At the mBEEF level, a (100) film of PdZrSb2 (about 8 Å thick (on the ordered crystal's own axes)) shows a work function of 4.50 eV.
According to r2SCAN meta-GGA, the (0 1 0) surface plane of Sn3Au3K [Pmmn] (11.5 Å thick) has a work function of 4.07 eV.
At the HSE06 hybrid DFT level, the (10-10) surface plane of SnPd [P6_3/mmc] (10.6 Å thick) shows a work function of 4.37 eV.
According to GGA-PBEsol, a (110) slab of VTiO4 (~14 Å thick ({112} of the parent tetragonal lattice), outermost O replaced by Se) has a work function of 5.07 eV.